DFT results

Task: estimate the r2SCAN result for a Zn atom (bonded to 4 O; 2.64 Å from the defect) at interstitial H (charge +1; as a hydroxyl; nearest metals Zn at 2.4 Å, Zn at 2.4 Å, Zn at 2.5 Å, Zn at 2.6 Å and In at 2.8 Å) in amorphous In-Zn-O with In:Zn = 1:2 (remark: not checked against measurements; a learned potential made the glass; without the cell's charged background, about 0.2 eV higher per unit of positive charge; with the core hole its sign may differ).
Answer: initial-state ΔBE(Zn 1s) vs. the Zn mean in the defect-free film 0.00 eV and Zn 1s BE shift (initial state only, same atom, defective minus pristine) 0.09 eV